Computed values

r²SCAN+rVV10 shifted to the HSE06 gap predicts that Cs3TlCa2Br9 (P-3m1) has a refractive index perpendicular to the c axis at 589 nm of 1.99 and a refractive index n in the crystallographic c direction at λ = 589 nm of 2.02.
r2SCAN meta-GGA predicts that AgPtBr2F4 (C2/m) has a density of states at the Fermi level of 0.37 per eV per atom.
r2SCAN meta-GGA predicts that Rh3PtGe4 (Pm) has a C44 of 81.9 GPa, a C55 of 90.6 GPa, a C66 of 90.2 GPa, a C15 of -0.1 GPa, a C25 of -0.8 GPa and a C35 of 2.5 GPa.
r2SCAN meta-GGA predicts that Ba2YGaO5 (P21/c) has a m_e* (7° from [100]) of 0.40 m0, an electron effective mass m_e* along the b direction of 0.60 m0 and an electron effective mass m_e* at 7° from the (001) normal of 0.65 m0.
r²SCAN+rVV10 predicts that K4Pa3USe8 (R-3m) has a number of electrons in occupied 5f states per U atom of 3.1, an occupied U 5f band centre relative to E_F of -0.88 eV, a number of electrons in occupied 4p states per Se atom of 4.6 and an occupied Se 4p band centre relative to E_F of -3.80 eV.
r²SCAN+rVV10 gives Tl2PrYSe4 (P2/m) (remark: 4f levels left out) a calculated smallest valence-to-conduction band separation at the same k-point of 1.42 eV, a calculated band gap in the presence of spin-orbit coupling of 1.25 eV and a calculated direct band gap with SOC of 1.39 eV.
r²SCAN+rVV10 shifted to the HSE06 gap gives Na2CuMgBr5 (Cmc21) a static index of refraction (electronic only) of 1.82, a high-frequency dielectric constant of 3.31, a refractive index at 589 nm of 1.85, a long-wavelength Δn of 0.004, an optical birefringence at 589 nm of 0.006 and an Abbe number (ν_d) of 32.
r²SCAN+U gives Na2NiO2 (Cmc21) an electric field gradient (EFG) V_zz at nickel nuclei of -18.6 ×10²¹ V/m², a η_Q(Ni) of 0.07, a Ni quadrupolar coupling magnitude of 72.9 MHz and a highest nuclear quadrupole resonance frequency of nickel of 36.5 MHz.
r²SCAN+rVV10 predicts that Sn2P2Se6 (P21/c) has an electron mass in a direction 6° away from the perpendicular to the b–c plane of 0.26 m0, an electron effective mass m_e* at 6° from c of 1.3 m0 and an electron effective mass m_e* along the b direction of 2.0 m0.
r2SCAN meta-GGA predicts that YMg5Pd2 (Immm) has a ratio of absorption cross-section to particle volume for a small sphere suspended in water at wavelengths of 400 to 700 nm of 26 μm²/μm³ and a ratio of absorption cross-section to particle volume for a small sphere suspended in water at wavelengths of 700 to 1350 nm of 3.0 μm²/μm³.
r2SCAN meta-GGA predicts that PuPdGa (P63/mmc) has a ⟨q_Bader⟩(Pu) of 1.26 e, a ⟨q_Bader⟩(Pd) of -1.07 e and a ⟨q_Bader⟩(Ga) of -0.19 e.
r2SCAN meta-GGA gives Zr5AgSn3 (P63/mcm) a number of electrons in occupied 5p states per Sn atom of 3.0 and an occupied Sn 5p band centre relative to E_F of -2.61 eV.
r²SCAN+U predicts that CoFeSbO6 (P-31c) has an onset of opposite-spin states below the top of the valence band of 0.22 eV and a spin splitting between the conduction band edges of 0.70 eV.
r²SCAN+rVV10 predicts that KPuH2Br8 (P-1) has an average Bader volume per K atom of 23.2 Å3, an average Bader volume per Pu atom of 18.0 Å3, an average Bader volume per H atom of 5.2 Å3 and an average Bader volume per Br atom of 39.5 Å3.
r2SCAN meta-GGA gives spinel CuV2S4 a density of states at the Fermi level of 0.53 per eV per atom.
r2SCAN meta-GGA predicts that Ca3Au2As (P-3m1) has a mean ε2 over 800–2500 nm (interband only, no Drude term) of 19.
r2SCAN meta-GGA gives Sr2Pt4AlSi3 (P-4m2) a number of electrons in occupied 5d states per Pt atom of 9.1, an occupied Pt 5d band centre relative to E_F of -4.03 eV, a number of electrons in occupied 3p states per Al atom of 2.2, an occupied Al 3p band centre relative to E_F of -3.62 eV, a number of electrons in occupied 3p states per Si atom of 3.0 and an occupied Si 3p band centre relative to E_F of -3.79 eV.
r2SCAN meta-GGA predicts that Ta2NbPt8 (C2/m) has a CIE 1976 lightness of 79, an a* of 1, a CIE 1976 b* coordinate of 0.00 and a chroma C* of 1.
r²SCAN + SOC predicts that Ca2CoGa3 (P63/mmc) has a magnetocrystalline anisotropy constant of -0.41 MJ/m³ and a magneto-crystalline anisotropy energy E_MCA of -0.29 meV per magnetic atom.
r2SCAN meta-GGA predicts that La2AgAu2 (P4/mbm) has a C11 of 80.3 GPa, a C12 of 62.6 GPa, a C13 of 63.4 GPa, a C33 of 102 GPa, a C44 of 23.8 GPa and a C66 of 23.4 GPa.
r²SCAN+U gives BaYMn2O5 (P4/mmm) an interband part of Im ε(ω) at a photon energy of 0.5 eV of 0.00, an interband part of Im ε(ω) at a photon energy of 0.75 eV of 0.00, an interband part of Im ε(ω) at a photon energy of 1 eV of 0.00, an interband part of Im ε(ω) at a photon energy of 1.25 eV of 0.03, an interband part of Im ε(ω) at a photon energy of 1.5 eV of 0.22 and an interband part of Im ε(ω) at a photon energy of 2 eV of 0.06.
r2SCAN meta-GGA gives HoAl2 (Fd-3m) a CIE 1976 lightness of 84, an a* of -3, a CIE 1976 b* coordinate of 5 and a chroma C* of 6.
r2SCAN meta-GGA gives the 119Sn Mössbauer spectrum of LiGdPtSn (F-43m) a Sn Mössbauer shift δ (w.r.t. CaSnO3 or SnO2) of 1.55 mm/s, a Mössbauer quadrupole splitting of tin of 0.00 mm/s, an electric field gradient (EFG) V_zz at tin nuclei of -0.026 ×10²¹ V/m² and a η_Q(Sn) of 0.00.
r2SCAN meta-GGA predicts that La3Re2O9 (P-1) has an effective mass of electrons of 3.60 m0.